Computed values

Crystal; System; Theory; Remark; Lattice thermal conductivity κL (300 K, 1e17 defects/cm³) [W/(m·K)]; Phononic thermal conductivity at room temperature with 1 × 10¹⁸ defects per cubic centimeter [W/(m·K)]; Lattice thermal conductivity at room temperature for a defect concentration of 1 × 10¹⁹ cm⁻³ [W/(m·K)]; κ_latt(300 K) at a defect concentration of 1×10²⁰ cm⁻³ [W/(m·K)]; Phonon thermal conductivity at room temperature and a defect density of 1 × 10²¹ cm⁻³ [W/(m·K)]
rocksalt MgO; point defect Mn_Mg, neutral, 5 unpaired electrons; PBEsol (partly with r2SCAN force constants) + T-matrix and Boltzmann transport; "the same calculation in r2SCAN missed its lab check; leaves out scattering by the defect's spin or reorientation"; 54.2; 54.1; 52.9; 46.2; 28.7